crystal; symmetry; case; theory; remark; result
amorphous In-Ga-Zn oxide (In:Ga:Zn = 3:1:2); -; "O atom (bonded to 3 In and 1 Zn; 2.82 Å from the defect) at an O vacancy (charge +2; the missing O was bonded to 1 In, 2 Ga and 1 Zn; nearest metals Zn at 2.2 Å, Ga at 2.3 Å, Ga at 2.4 Å, In at 2.5 Å and Zn at 3.4 Å)"; LAK on r²SCAN geometries; "such values missed their lab check; a learned potential made the glass"; ¹⁷O QCC (C_Q) -2.85 MHz
tetragonal tin dioxide; #136; rutile-type structure, in tension along [100], other stresses relaxed; r2SCAN; "not checked against measurements; approximate; only a few wavevectors were tested"; "σ_true at first loss of stability (by phonon softening) 25.7 GPa; engineering strain at which the crystal first becomes unstable in tension 23.1 %"
amorphous gallium-zinc oxide (5:1 Ga:Zn); -; "O atom (bonded to 2 Ga and 1 Zn; 3.44 Å from the defect) at an O vacancy (charge +2; the missing O was bonded to 2 Ga and 1 Zn; nearest metals Ga at 2.0 Å, Ga at 2.1 Å, Zn at 2.5 Å, Ga at 3.6 Å and Zn at 3.7 Å)"; HSE06 on r²SCAN geometries; "such values missed their lab check; a learned potential made the glass"; ¹⁷O QCC (C_Q) 5.84 MHz
monoclinic HfO2; P21/c; Ca on Hf's site next to a vacancy of O, on the O site with 3 Hf neighbours at a mean 2.08 Å, net spin 1 μB at charge -1 and 0 μB at charge -2, in a metastable form at charge -2; HSE06; -; "mass-weighted atomic displacement between the relaxed -1 and -2 charge states 2.66 amu^½ Å; largest atomic displacement between the -1 and -2 charge states 0.14 Å"
reaction Al(N(CH3)2)3* → Al(N(CH3)2)2* + N(CH3)2* on Al-terminated θ-CuAl2(001) precovered with 6.6 I per nm²; -; 1.83 nm² cell; harmonic transition-state theory on RPBE//rev-vdW-DF2; "the surface itself rearranges; only an estimate, as no saddle converged; may be too fast, as any rise to the separated fragments isn't counted; further bonds break past the saddle; the reactant is unbound in this method, so this means little"; "log10 k_f(200 °C) in s⁻¹ -31.4; log10 k_f(300 °C) in s⁻¹ -23.5; log10 k_f(400 °C) in s⁻¹ -18.0"
a-InGaZnO (In:Ga:Zn = 2:1:1); -; "Ga atom (bonded to 4 O; 2.87 Å from the defect) at an O vacancy with one H 2.9 Å away (charge -1; as H on metal; the missing O was bonded to 2 In, 1 Ga and 1 Zn; the metals nearest to the vacant site are Ga at 1.6 Å, In at 1.9 Å, Zn at 2.3 Å, In at 2.3 Å and Zn at 3.0 Å)"; HSE06 on r²SCAN geometries; "such values missed their lab check; a learned potential made the glass; it may ionize in a larger cell; metals trap two of the electrons, and in HSE06 such forms are almost never as stable as charge +1; the sign means little, as η is near 1"; gallium-71 quadrupolar coupling C_Q -16.3 MHz
zinc-blende aluminum phosphide; #216; Ag-for-Al substitution (Ag_Al); r2SCAN; -; "Bader charge of the Ag atom in charge state +1 0.22 e; Bader charge of the Ag atom in charge state -2 0.10 e"
the aqueous cleavage of the Sn-O bond of Sn(OH)3-OSn(OH)3 (a cluster model of SnO2) by water; -; 4 further explicit waters, in pure water, hydrolysis; ωB97M-V/SMD//B3LYP-D4; "this method missed its lab check; includes the metal's uptake of water; the metal may hold too few waters; forms with a further bridge, which can be much lower, were left out"; "ΔG(separated reactants → reactant complex) at 25 °C -104.8 kJ/mol; free energy of the activated complex relative to the isolated reactants, Sn-O rupture and H transfer, 25 °C -60.6 kJ/mol; Gibbs energy ΔG of the post-reactive complex relative to the reactants at infinite separation (25 °C) -79.1 kJ/mol"
GaAlSb2; P-4m2; interstitial Ti, an ordered alloy; HSE06; "a lower state may be missing; spin-orbit coupling matters here, and is left out; less sure for a partly filled d or f shell; a charge may not be stable; this method missed its lab check"; "(2+/+) defect level above the top of the valence band 0.24 eV; (2+/+) defect level below the bottom of the conduction band 0.85 eV"
α-cristobalite SiO2(101) with 4.9 single silanols per nm²; -; "O atom (in C4H13N2O3Si; bonded to O and Si) of the adsorbed product of the step O-SiH(NMe2)2* + O3 → O-Si(NMe2)2(OOOH)* (earlier: SiH(NMe2)3 binds at O-H and loses NMe2 as HNMe2), coverage 0.61 per nm²"; r²SCAN ΔSCF on r²SCAN+rVV10 geometries; "its lab check passed, but had no case like this; the product may have lower forms"; O 1s BE shift from the substrate line (initial-state part only) 1.15 eV
amorphous gallium-zinc oxide (1:2 Ga:Zn); -; nearest metal to an H on metal at interstitial H (charge -1); HSE06 ΔSCF on r²SCAN geometries; "not checked against measurements; a learned potential made the glass; some sites include a lasting rearrangement of the glass; most sites probably have a lower form"; "1σ spread of the Ga 2p core-level binding-energy shift over 7 sites where that atom is Ga 0.22 eV; 1σ spread of the Zn 2p core-level binding-energy shift over 22 sites where that atom is Zn 0.27 eV"
elementary step C₂H₂* → CHC* + H* on the Al/Cu-terminated η2-CuAl(001) surface, with cell axes ordered b < c < a; -; -; rev-vdW-DF2; -; "transition-state C–H bond length for the bond being broken 1.67 Å; magnitude of the TS imaginary frequency with the slab atoms held fixed 821 1/cm; Q_ads^TS (Bader, net) -2.17 e; zero-point energy correction to the forward activation energy -0.17 eV"
hexagonal germanium dioxide; -; Hf-for-Ge substitution (Hf_Ge), charge +1, spin 1/2, about C1 symmetry, nucleus: O with 2 Ge at 1.75 Å, 2.91 Å from the atom with the most spin; DD-PBE0 on HSE06 geometries; -; "Fermi contact hyperfine coupling a_iso of ¹⁷O -6.06 MHz; anisotropic part b of the ¹⁷O hyperfine interaction (A∥ = a_iso + 2b) -2.53 MHz; nuclear quadrupole coupling constant of ¹⁷O -7.35 MHz; ∫(ρ↑ − ρ↓) dV over the atom's Voronoi cell 0.012 electrons"
free-standing InSe monolayer with an Cr adatom; -; -; HSE06; "a hybrid suits the metal reservoir poorly; not checked against measurements"; neutral-state formation energy with body-centred cubic chromium as the reference phase 1.84 eV
a single Zn adatom on Ru(0001), with a quarter layer of O in hcp hollows (2×2); -; unreacted with the surface; r²SCAN+rVV10; "this method missed its lab check; the slab's magnetism may be an artefact"; energy released on adsorbing a free atom from vacuum (positive if exothermic) 1.48 eV
transition state 2 of the aqueous-phase YCl₂(H₂O)-OY(OH)₂(H₂O) + H₃PO₄ reaction (Y–O scission, cluster model of Y₂O₃); -; "3 further explicit waters, etchant at 1 mol/L, a path on which the metal first binds the new group; at this point: Y-O forms"; B3LYP-D4/C-PCM; -; "interatomic distance r(Y-O) for the bond to the departing group 2.264 Å; unsigned wavenumber of the imaginary mode 105 1/cm; forming Y–O bond distance 3.210 Å; forming bond–leaving group bond angle 81 °"
Al(N(CH3)2)2I adsorbed on Al-terminated D023-ZrAl3(110); -; -; optB88-vdW//rev-vdW-DF2; "the same calculation in rev-vdW-DF2 missed its lab check on binding energies; some starts fell apart, so it may be short-lived"; "adsorption Gibbs free energy ΔG_ads(T, p) at T = 200 °C and p = 10 Pa, harmonic approximation -1.49 eV; adsorption Gibbs free energy ΔG_ads(T, p) at T = 300 °C and p = 10 Pa, harmonic approximation -1.16 eV; adsorption Gibbs free energy ΔG_ads(T, p) at T = 400 °C and p = 10 Pa, harmonic approximation -0.84 eV"
amorphous indium-zinc oxide (5:1 In:Zn); -; "O atom (of a hydroxyl; neighbours Zn at 2.18 Å (which has 5 O), In at 2.27 Å (6 O), In at 2.37 Å (6 O); H at 0.970 Å; 0.97 Å from the defect) at interstitial H (charge -1; as a hydroxyl; nearest metals In at 2.4 Å, Zn at 2.5 Å, In at 2.7 Å, In at 2.9 Å and In at 2.9 Å)"; LAK on r²SCAN geometries; "such values missed their lab check; a learned potential made the glass; it may ionize in a larger cell; metals trap two of the electrons, and in HSE06 such forms are almost never as stable as charge +1"; "¹⁷O QCC (C_Q) -6.64 MHz; quadrupolar asymmetry parameter η_Q 0.36"
the reaction TaCl5* → TaCl4* + Cl* on Si-terminated TaSi2(10-12) precovered with 11.8 Si per nm²; -; 1.53 nm² cell; r²SCAN+rVV10//rev-vdW-DF2; the same calculation in rev-vdW-DF2 missed its lab check on clean surfaces' barriers; "transition-state energy relative to the gas-phase reactant -1.35 eV; transition-state destabilization relative to the clean surface, both energies referenced to the gas (positive = less stable) 0.23 eV"
zero-bias junction of w-Al₀.₈₆B₀.₁₄N(0001) with N-terminated TaN(111) on both sides; -; 8 cation planes thick, ordered alloy with zigzag chains of the rarer cation, rock-salt TaN strained to fit the film, single domain; r²SCAN+rVV10; "not checked against measurements; an electrode reconstructed; an interface reacted"; "polarisation perpendicular to the film for its central atomic structure at E = 0, relative to the h-BN-like layered phase 140.6 μC/cm2; displacement field D in the middle of the film 142.4 μC/cm2; perpendicular strain ε_⊥ at the centre of the film, measured from bulk with the same in-plane lattice 0.2 %"
gallium nitride; -; Cd-F pair (Cd_Ga–F_N), charge 0, spin 1/2, about C1 symmetry, nucleus: F with 2 Ga at 1.96 Å and 1 Cd at 2.36 Å, part of the defect, 2.48 Å from the atom with the most spin; HSE06; this charge is never the stable one; "∫(ρ↑ − ρ↓) dV over the atom's Voronoi cell 0.125 electrons; s-projected spin magnetization within the atom's PAW sphere 0.015 electrons; p-projected spin magnetization within the atom's PAW sphere 0.031 electrons"
a shorted capacitor of polar (Pca21) ZrO2 (001) between CoAl(110) electrodes; -; 8 cation planes thick, CsCl-type CoAl strained to fit the film, abrupt single-domain model, polarization counted from cubic fluorite; RPBE on r²SCAN+rVV10 geometries; "the same calculation in r2SCAN+rVV10 missed its lab check; the electrode is strained by up to 6.5%; sensitive to spin; includes any change in the interface's bonding"; switching-induced shift of the electron injection barrier (P away from minus toward the electrode) -1.06 eV
α-gallium oxide; -; C-for-O substitution (C_O), charge -1, 1 unpaired electron; r²SCAN + T-matrix; "not checked against measurements; the defect's scattering is probably a little low; a charged defect's resonance can depend on the cell's size; leaves out scattering by the defect's spin or reorientation; the change in the bonds probably reaches beyond the atoms calculated"; first (lowest) phonon-scattering resonance frequency, from phase shifts, whether sharp or broad 3.4 THz
m-zirconia; -; Nb-vacancy pair (Nb_Zr–Vac_O), charge +2, spin 1/2, on the O site with 3 Zr at a mean 2.09 Å, about C1 symmetry, nucleus: O with 2 Zr at 2.04 to 2.15 Å and 1 Nb at 2.10 Å, 2.1 Å from the atom with the most spin; HSE06; -; "¹⁷O principal hyperfine coupling constant (smallest in magnitude) -4.32 MHz; principal component of A(¹⁷O) with the second-largest magnitude 5.58 MHz; oxygen-17 hyperfine interaction tensor eigenvalue farthest from zero 9.02 MHz; core-polarisation term of the isotropic ¹⁷O HFCC 0.16 MHz"
the reaction SiH2Cl2* → SiH2Cl* + Cl* on Si-terminated NbSi2(10-12) precovered with 13.7 Si per nm²; -; 1.53 nm² cell; rev-vdW-DF2; "this method missed its lab check on clean surfaces' barriers; the surface itself rearranges; the layer has a lower arrangement that the search missed"; reverse activation barrier from the separately adsorbed products 1.55 eV
amorphous SiBCN with 8% H (modelled as Si28B24N54C8H10); -; reaction Si-N + CH3OH → Si-OCH3 + H-N of one molecule with one Si-N bond, at one 1.77 Å bond picked for a low transition state, with the attacked Si bonded to 3 N and 1 C, and the leaving N to 1 H, 1 B and 1 Si at angles of 108° and 146° to the bond; r²SCAN on r²SCAN+rVV10 geometries; "barely checked against measurements; the glass is a bond-switching model; other bonds change too; this glass's gap and easiest reactions may be those of defects; probably about 0.2 eV too low, to judge by coupled cluster on molecules"; "reaction barrier measured from the free molecule and the empty glass 0.27 eV; reaction barrier measured from the molecule's most stable state beside the bond 0.12 eV"
amorphous gallium-zinc oxide (1:1 Ga:Zn); -; "Zn atom (bonded to 4 O; 3.44 Å from the defect) at an O vacancy holding two H (charge +2; as one H on metal and a hydroxyl; the missing O was bonded to 2 Ga and 1 Zn; nearest metals Ga at 1.5 Å, Zn at 2.4 Å, Ga at 2.5 Å, Zn at 3.1 Å and Zn at 3.3 Å)"; LAK on r²SCAN geometries; "such values missed their lab check; a learned potential made the glass; the sign means little, as η is near 1"; C_Q(⁶⁷Zn) 25.8 MHz
MoCl₅ on the (321) surface of molybdenum precovered with 10.8 hydrogen atoms per nm²; -; 1.11 nm² cell; optB88-vdW//rev-vdW-DF2; "the same calculation in rev-vdW-DF2 missed its lab check on clean surfaces; it may split as it lands; an adsorbed state may be short-lived"; coverage-induced change in adsorption energy from the clean surface (positive if weaker) 1.77 eV
Bi substituting for Ni in amorphous Ni₅₀Ta₅₀; -; mean over sites; r2SCAN; "not checked against measurements; a learned potential made the glass; only 2 sites gave a value; sites were chosen for an easy hop of the host's atom"; binding energy to a neighboring Ni vacancy (positive = attractive) 0.67 eV
polar orthorhombic (Pca21) HfO₂ with Mg on 6.25% of the cation sites and compensating vacancies on 3.12% of the O sites; -; (001) film at -2% biaxial strain, one quasi-random Hf30Mg2O62 cell, uniform polarization reversal with the polar and spacer layers swapping roles; r²SCAN+rVV10; "this method missed its lab check; real films switch at far lower fields"; "forward intrinsic coercive field (maximum-slope estimate from the switching path) 12.8 MV/cm; intrinsic coercive field from the maximum slope of the switching path, backward 7.1 MV/cm"
amorphous gallium-zinc oxide (1:5 Ga:Zn); -; "Zn atom (bonded to 3 O; to 4 O without the defect; 2.83 Å from the defect) at an O vacancy holding one H (charge +1; as H on metal; the missing O was bonded to 1 Ga and 3 Zn; nearest metals Ga at 1.8 Å, Zn at 2.1 Å, Zn at 2.6 Å, Zn at 2.8 Å and Ga at 3.2 Å)"; r2SCAN; "not checked against measurements; a learned potential made the glass; without the cell's charged background, about 0.2 eV higher per unit of positive charge; with the core hole its sign may differ"; "initial-state Zn 1s core-level binding energy shift relative to the Zn average in the defect-free film 0.74 eV; initial-state chemical shift of the Zn 1s XPS binding energy from the same atom's defect-free value 0.44 eV"
dissociation of adsorbed N₂H₄ into 2 adsorbed NH₂ on Ir(111) at a F precoverage of 7.8 nm⁻²; -; 1.03 nm² cell; r²SCAN+rVV10//rev-vdW-DF2; "the same calculation in rev-vdW-DF2 missed its lab check on clean surfaces' barriers; any barrier to entering the layer is left out"; transition-state energy relative to the gas-phase reactant -3.42 eV